[LAK] PtPdNi2SiGe3 (#6) (remark: doubtful: it includes the strain energy of another functional's geometry): energy of mixing from PtPdNi2Ge4 and PtPdNi2Si4 in the Pm structure = 7.091 meV/atom